First-principles data

compound & system & method & remark & E$_{seg}$ vs. substitutional solute in bulk IrAl (E$_{seg}$ < 0: segregation favored) [eV] \\
\hline
cobalt substituted for aluminum at the coincidence interface of IrAl(110) and oxygen-terminated alpha-quartz SiO$_2$(0001) & solute replacing the most compressed Al atom, one per 1.27 nm², 10:6 surface-cell coincidence, 0° rotation, strain on SiO$_2$ 1.4% and -0.6% & DFT-r2SCAN & not checked against measurements; an idealized interface, with no sites tried inside the SiO2; the partner has distorted; the host has moments that may be an artifact & 1.71 \\